Simulation summary

[rSCAN] Al1 C2 Nb1 in P3m1, #156: density of electronic states g(E) within roughly 0.2 eV on either side of the Fermi level = 0.133 states/eV per atom